First-principles data

[r2SCAN+rVV10] tetragonal (P42/nmc) Hf0.5Zr0.5O2 with Sb on 12.5% of the cation sites and compensating vacancies on 3.12% of the O sites, stress-free, one quasi-random Hf14Zr14Sb4O62 cell (remark: the tetragonal cell is distorted, and is tetragonal only on average): effective coordination number of Sb = 4.1, average first-shell bond length of Sb = 2.100 Å, effective coordination number of Hf = 6.5, average first-shell bond length of Hf = 2.129 Å, effective coordination number of Zr = 6.5, average first-shell bond length of Zr = 2.144 Å
[r2SCAN+rVV10] tetragonal P42/nmc ZrO2 with Sb substituting 12.5% of the cation sites and charge-compensating vacancies on 3.12% of the O sites, fully relaxed Zr28Sb4O62 supercell, one special quasi-random structure (remark: the tetragonal cell is distorted, and is tetragonal only on average): effective coordination number of Sb = 4.0, average first-shell bond length of Sb = 2.098 Å, effective coordination number of Zr = 6.4, average first-shell bond length of Zr = 2.144 Å, effective coordination number of O = 3.2, average first-shell bond length of O = 2.141 Å